First-principles data

- LaRhSn3 [I4mm]: DFT-PBEsol ρλ perpendicular to the c-axis 25.09 10⁻¹⁶ Ω m², out-of-plane (c-axis) ρλ product 21.41 10⁻¹⁶ Ω m², polycrystalline Poisson's ratio ν (Hill average) 0.348, isotropic aggregate V_P 3.907 km s⁻¹, polycrystalline transverse sound velocity 1.886 km s⁻¹, Debye temperature Θ_D from the average sound velocity 217.5 K